Simulation summary

Compound; Symmetry; System; Method; Result
ordered AgInSe0.5S1.5; Pm, monoclinic; -; GGA-PBEsol; "DOS within ~0.4 eV of E_F 0.078 states/eV per atom; isotropic shear modulus μ (Hill approximation) 13.22 GPa; E_VRH 36.74 GPa; ω_max(Γ) of the simulation cell 344.0 cm-1; mixing enthalpy with respect to Pmn21 AgInS2 and Pmn21 AgInSe2 -0.986 meV per atom; Poisson's ratio ν_H in the Hill approximation 0.389"
Y8Si5C; I-4, tetragonal; -1.2% biaxial strain in the (001) plane; HSE; "DOS within ~0.4 eV of E_F 0.264 states/eV per atom; strain energy per atom 4.055 meV per atom; avg. in-plane stress (+ = tension) -2.407 GPa"
Sc6TeS12; R-3, rhombohedral; -; SOGGA; DOS within ~0.4 eV of E_F 0.185 states/eV per atom
cubic SrNbO3; -; -; HSE; "DOS within ~0.4 eV of E_F 0.206 states/eV per atom; ω_max(Γ) of the simulation cell 763.6 cm-1"